Computed values

HgNi2I6 (space group P-31m); r2SCAN+U+rVV10; mean atomic volume 32 Å³ per atom
C10H11N3O3 (space group Cc); r2SCAN+rVV10 shifted to the HSE06 gap; threshold energy for direct absorption of 1 per micrometer 3.25 eV; calculated optical absorption onset relative to Eg 0.03 eV; threshold energy for direct absorption of 10 per micrometer 3.36 eV; direct optical absorption coefficient α at λ = 589 nm 0.00 per μm; η_max of an ideal 0.5 μm thick solar cell (direct transitions only) 2.5 %
ScRh2Zn (space group P4/mmm); r²SCAN; mean interband ε″ (800–2500 nm) 23
YIn2F4 (space group I4/mmm); r²SCAN; DOS at EF 0.11 per eV per atom
La2RhZn6 (space group P-3m1); r²SCAN; zz component of the La electric-field-gradient tensor in its principal axis system 0.75 ×10²¹ V/m²; η of the EFG at La 0.00; magnitude of the La quadrupole coupling constant 3.73 MHz; highest nuclear quadrupole resonance frequency of lanthanum 0.800 MHz; zz component of the Rh electric-field-gradient tensor in its principal axis system 2.77 ×10²¹ V/m²; η of the EFG at Rh 0.00
FrTl2F7 (space group Cmmm); HSE06; calculated smallest direct band-gap energy Eg,dir 3.94 eV; calculated band gap with SOC 3.36 eV; calculated minimum direct band gap with spin-orbit coupling 3.60 eV
CuF2 (space group Cmmm); r2SCAN shifted to the HSE06 gap; refractive index for 589 nm light polarised parallel to the a-axis 1.78; n (E ∥ b, λ = 589 nm) 1.49; nc(589 nm) 1.80
PdAu2Ga4 (space group C2/m); r²SCAN; unscreened Drude plasma energy 5.85 eV; lowest principal unscreened plasma frequency 4.88 eV; lowest plasmon energy ħω_pl 12.41 eV; −ε1/ε2 at 633 nm 0.46; total solar absorptance of an opaque surface 31 %; T_vis of a 10 nm film 20 %
PdAu2In6 (space group Immm); r²SCAN; mean atomic volume 23 Å³ per atom
CaAcPS (space group R3m); HSE06; calculated smallest direct band-gap energy Eg,dir 1.88 eV; calculated band gap with SOC 1.54 eV; calculated minimum direct band gap with spin-orbit coupling 1.85 eV
Sr2Cu2In (space group Immm); r²SCAN; mean net atomic charge of Sr from Bader analysis 1.27 e; mean net atomic charge of Cu from Bader analysis -0.78 e; mean net atomic charge of In from Bader analysis -1.00 e
ordered Zr0.2Ti0.8Ir (space group P4/mmm); r²SCAN; Zr 4d contribution to N(EF) in states per eV per Zr atom 1.00; Ti 3d contribution to N(EF) in states per eV per Ti atom 0.94; Ir 5d contribution to N(EF) in states per eV per Ir atom 0.33